[SevenNet-0 (machine-learned potential)] ordered In0.25Ga0.75P0.5Sb0.5 in #115, Ge dopant on a Ga site (next to 4 Sb), 1 in 12: ΔE_sub = 0.6 eV
[PBEsol] BeGaSiN3 in #9: mean atomic volume = 9 Å3/atom
[PBEsol] corundum-type Ti2O3 in R-3c, (11-20) surface, 7.6 Å film: mean density of states in a window of roughly ±0.2 eV centred on EF = 0.428 states/eV per atom
[HSEsol] BaMg2AgSi in I4mm, (100) surface, 9.1 Å film: calculated band gap = 0.0 eV
[r2SCAN+SOC] Nb3Au2 in I4/mmm, Pt substituting for Au, 1 in 10: ΔE_sub = -0.6 eV
[r2SCAN+D4] ordered Cd0.5Zn0.5Te in #160, In dopant on a Zn site, 1 in 7 (remark: doubtful): net spin magnetization integrated over the cell = 0.500 μ_B, maximum atom-resolved spin moment = 0.118 μ_B
[PBEsol] Ca2Pd4AgSb3 in #115, neutral antisite Pd on the Sb sublattice (4-fold site), 30-atom cell, from the pure elements: formation energy = 1.5 eV
[r2SCAN] La3Pt2Si4 in #12: mean density of states in a window of roughly ±0.4 eV centred on EF = 0.542 states/eV per atom
[PBEsol] NaGaCl4 (sodium tetrachlorogallate) in #19, Cd dopant on a Na site, 1 in 4: ΔE_sub = 3.3 eV
[PBEsol] ordered HgGeP1.5As0.5 in #5: mean atomic volume = 23 Å3/atom
[optB86b-vdW] Hf2CN in R3m, neutral Hf vacancy (next to 3 C and 1 N), 28-atom cell: mean density of states in a window of roughly ±0.4 eV centred on EF = 0.243 states/eV per atom
[r2SCAN] Ga4BNP4 in #160, Pb dopant on a Ga site (site 4 of 4), 1 in 12 (remark: doubtful: the moment doesn't fit the electron count, so bands are partly filled on this k-mesh): net spin magnetization integrated over the cell = 0.826 μ_B, maximum atom-resolved spin moment = 0.164 μ_B
[r2SCAN] (10-10)-oriented Cs2InBiI6 surface in #148, 7.7 Å film: γ_surf = 0.1 J m⁻²
[rev-vdW-DF2] α-gallium oxide in #167, W dopant on a Ga site, 1 in 16 (remark: doubtful: it includes the strain energy of another functional's geometry): ΔE_sub = 3.1 eV
[HSE06] SrCuAsF in #129 (remark: doubtful: it includes the strain energy of another functional's geometry): E_f = -1.9 eV per atom
[HSE06] (10-11)-oriented Zr5C4 surface in #166, 5.7 Å film: workfunction = 3.3 eV
[PET-OMat-S (machine-learned potential)] Y6RhIn2 in #189, neutral Xe interstitial defect, 27-atom cell, from the pure elements (remark: doubtful): formation energy = 3.3 eV
[r2SCAN] CuAl2Ru2 in #83: mean density of states in a window of roughly ±0.4 eV centred on EF = 0.601 states/eV per atom
[r2SCAN+rVV10] (11-20)-oriented La6RhCo2 surface in #162, 13.9 Å film: mean density of states in a window of roughly ±0.2 eV centred on EF = 0.986 states/eV per atom
[HSE06] BaSrMgS2I2 in #107: density ρ = 4.366 g/cm3, mean NN distance = 2.874 Å, lattice parameter a = 4.957 Å, unit-cell parameter c = 17.56 Å, mean separation ⟨d⟩ between barium and its 4 closest neighbors = 3.203 Å, mean separation ⟨d⟩ between strontium and its 4 closest neighbors = 3.070 Å
[PBEsol] (110)-oriented TaWGe2Si2 surface in #123, 11.6 Å film: workfunction = 4.4 eV
[LDA] NbNiCuAl in #216, neutral antisite Al on the Nb sublattice, 32-atom cell, from the pure elements (remark: doubtful: it includes the strain energy of another functional's geometry): formation energy = -0.7 eV
[HSE06] MgPbS2 in C2/m, (100) surface, 22.5 Å film: γ_surf = 0.1 J m⁻²
[HLE16] Sr2CaO3 in P-3m1, (10-10) surface, 6.1 Å film: conduction band minimum below the vacuum level = 2.1 eV
[BEEF-vdW] beta-NiB4O7, Si dopant on a B site (site 2 of 2), 1 in 16: net spin magnetization integrated over the cell = 7 μ_B, maximum atom-resolved spin moment = 1.514 μ_B
[r2SCAN] Ca2PdO4 in #227: E_f = -1.6 eV per atom
[optPBE-vdW] (110)-oriented W5As4 surface in #87, 20.3 Å film: workfunction = 4.3 eV
[r2SCAN] WAl5 in #2, neutral W vacancy, 36-atom cell: avg. 1NN radial relaxation around the defect (+ outward, − inward) = -0.011 Å, largest atomic shift in the host crystal = 0.076 Å
[r2SCAN] USb2 (uranium diantimonide) in #129, neutral native Sb interstitial, 24-atom cell: mean density of states in a window of roughly ±0.4 eV centred on EF = 0.811 states/eV per atom, electron spin polarization in an energy window around EF = -1.75 %, net spin magnetization integrated over the cell = 0.411 μ_B, maximum atom-resolved spin moment = 2.232 μ_B
[HISS] (010)-oriented CuMnBiSe3 surface in #11, 7.8 Å film (remark: not the ground state): maximum atom-resolved spin moment = 4.568 μ_B
[PET-MAD-S 1.6 (machine-learned potential)] L10 AuCu, Ti dopant on a Cu site, 1 in 16: ΔE_sub = -0.6 eV
[PBEsol] Ni5Si in #65, neutral Ni vacancy (site 3 of 3), 36-atom cell: mean density of states in a window of roughly ±0.4 eV centred on EF = 1.170 states/eV per atom, electron spin polarization in an energy window around EF = -10.46 %, maximum atom-resolved spin moment = 0.163 μ_B